DFT results

DFT-r2SCAN run on Na5LiS6 (space group Amm2), +1.6% biaxial strain in the (010) plane finished: calculated band gap = 1.00 eV
DFT-HSE06 run on GaAlSc₂Sb₄ (space group P4/mmm) finished: calculated band gap = 0.00 eV
PBEsol0 run on BiCuCl₄ (space group C2/m) finished: calculated band gap = 2.20 eV
DFT-PBE run on Sn₂Pb₃Se₂Te₃ (space group I4mm), under an applied pressure of 2 GPa finished: calculated band gap = 0.00 eV
rev-vdW-DF2 run on ordered Sn₀.₅Ge₀.₅O (space group P4/nmm), +1.5% biaxial strain in (001), no Poisson relaxation finished: calculated band gap = 1.11 eV
DFT-PBE run on ordered Sc₀.₅In₀.₅N (space group P6̄m2) finished: calculated band gap = 0.24 eV
DFT-PBEsol run on InCu₂ScS₄ (space group I4̄), biaxial ε∥ = +0.75%, (100) plane finished: calculated band gap = 1.15 eV
DFT-HSE06 run on Nb₂TaAsO₁₀ (space group Pm), uniaxial strain ε = -3% along [010] finished: calculated band gap = 1.82 eV